Calculated properties

PBE+D3(BJ) gives ordered HfS$_{1.5}$Se$_{0.5}$ (P3m1) (at 2 GPa) an effective mass of electrons of 0.51 mₑ.

DFT (PBE) gives manganese platinum sulfide (MnPtS$_{2}$) (C2/m) a ⟨d⟩ from the Pt site to its 6 NNs of 2.561 Å.